Simulation summary

Q: What does hybrid DFT (HSE06) give for a H interstitial defect adjacent to a vanadium atom occupying a Si lattice site in 4H-SiC (4H polytype, charge 0, spin 1, on the quasi-cubic site of Si, about Cs symmetry, nucleus: Si with 4 C at 1.84 to 1.89 Å, 3.12 Å from the atom with the most spin, mean of 2 alike) (remark: the isotropic part lacks core polarization)?
A: The isotropic ²⁹Si hyperfine coupling a is -6.03 MHz and the axial ²⁹Si hyperfine coupling b (A∥ = a + 2b) is -0.61 MHz.

Task: estimate the rev-vdW-DF2 result for the reaction Sc(acac)3* → Sc(CH3C(O)CHC(CH2)O)(acac)2* + H* on Al/Sc-terminated Al3Sc(111) precovered with 3.4 C2H5 per nm² (2.03 nm² cell, acac: acetylacetonate) (remark: this method missed its lab check on clean surfaces' barriers; the layer rearranges into a higher form than its reference, and a lower one may exist).
Answer: activation barrier from the adsorbed reactant 1.08 eV

Task: estimate the DFT (r2SCAN) result for an O atom (bonded to 2 Ga and 2 Zn; 2.65 Å from the defect) at an O vacancy (charge +2; the missing O was bonded to 1 Ga and 3 Zn; nearest metals Zn at 2.3 Å, Zn at 2.4 Å, Zn at 2.7 Å, Ga at 3.0 Å and Ga at 3.5 Å) in amorphous Ga-Zn-O with Ga:Zn = 1:2 (remark: such values missed their lab check; a learned potential made the glass).
Answer: quadrupole coupling C_Q of ¹⁷O -2.41 MHz and field-gradient asymmetry η 0.58

Q: What does DFT (r2SCAN) give for an O atom (bonded to 2 In and 2 Zn; to 2 In and 1 Zn without the defect; 2.71 Å from the defect) at interstitial H (charge -1; as a hydroxyl; nearest metals Zn at 2.4 Å, In at 2.6 Å, Ga at 2.6 Å, In at 2.7 Å and In at 2.9 Å) in In-Ga-Zn oxide (amorphous, 3:1:1 metal atomic ratio) (remark: such values missed their lab check; a learned potential made the glass; metals trap two of the electrons, and in HSE06 such forms are almost never as stable as charge +1; includes a lasting rearrangement of the glass)?
A: The quadrupole coupling C_Q of ¹⁷O is -2.11 MHz and the field-gradient asymmetry η is 0.64.

Q: What does r2SCAN on HSE06 geometries give for Li on Al's site next to Li on Al's site in wurtzite AlN (P63mc) (charge -1, spin 1/2, about C1 symmetry, nucleus: Al with 4 N at 1.86 to 1.95 Å, 1.95 Å from the atom with the most spin) (remark: the ground state is unsure; the isotropic part lacks core polarization)?
A: The isotropic ²⁷Al hyperfine coupling a is -10.4 MHz and the axial ²⁷Al hyperfine coupling b (A∥ = a + 2b) is 1.59 MHz.

Task: estimate the transition-state theory on PBEsol with r2SCAN+rVV10's prefactor result for a single O adatom on bare GaAs(110) (remark: the same calculation in r2SCAN+rVV10 missed its lab check on barriers; the saddle lies beneath the surface).
Answer: rate per path of hopping in the second easiest direction (25 °C) 1.1e-17 s⁻¹, rate per path of hopping in the second easiest direction (100 °C) 1.1e-11 s⁻¹, rate per path of hopping in the second easiest direction (250 °C) 7.8e-05 s⁻¹ and rate per path of hopping in the second easiest direction (400 °C) 0.49 s⁻¹

Task: estimate the DFT (r2SCAN) result for W substituting for Ru at the Σ7 (321)[$\bar{1}$11] symmetric tilt grain boundary in CsCl-type RuAl (Ru substitutional site, 2.2 Å off the boundary plane, 1 solute/1.00 nm²) (remark: not checked against measurements).
Answer: segregation energy from a substitutional site in bulk RuAl (negative if bound) -0.40 eV

Q: What does DFT (r2SCAN) give for Cd on Mg's site in MgZn3Se4 (P-43m) (an ordered alloy)?
A: The distance from the Cd atom to its nearest neighbour, Se (charge 0) is 2.63 Å and the displacement of the Cd atom from the lattice site (charge 0) is 0.00 Å.